{"formula": "near-interface oxygen vacancy in a-SiO₂/a-InGaZnO₄", "case": "1.3 Å into the amorphous InGaZnO4 from interface 1, at a site bonded to 1 Ga + 2 In", "xc": "HISS", "remark": "one site in one model; shallow levels aren't counted; a lower structure may be missing", "q(EF = E_VBM), a-InGaZnO₄ [e]": 2, "thermodynamically stable charge state for EF at the a-InGaZnO₄ CBM [e]": 0.00}
{"formula": "Sn_Ga with added F near the a-Al₂O₃/a-InGaZnO₄ interface", "case": "0.6 Å into the amorphous InGaZnO4 from interface 1", "xc": "hybrid DFT (HSE06)", "remark": "one site in one model; shallow levels aren't counted; includes a wider rearrangement of the stack", "q(EF = E_VBM), a-InGaZnO₄ [e]": 2, "thermodynamically stable charge state for EF at the a-InGaZnO₄ CBM [e]": 0.00}